Simulation summary

DFT (r2SCAN) predicts that Ba3GaSn2O9 in P-3m1 has an average QTAIM charge of Ba of 1.58 e, an average QTAIM charge of Ga of 2.03 e, an average QTAIM charge of Sn of 2.57 e and an average QTAIM charge of O of -1.32 e.
r²SCAN+rVV10 predicts that Ba4SnAs4 in P4_2/nmc has a NN Sn–As separation of 2.63 Å and a NN Ba–As separation of 3.31 Å.
DFT (r2SCAN) predicts that Zr5InSn3 in P6_3/mcm has a ρ × λ (worst axis) of 36.5 ×10⁻¹⁶ Ω m².
DFT (r2SCAN) predicts that La2EuS4 in I-42d has a hull distance of 0.0 meV atom⁻¹, an atomization energy per atom of 5.64 eV atom⁻¹ and a ρ of 5.52 g/cc.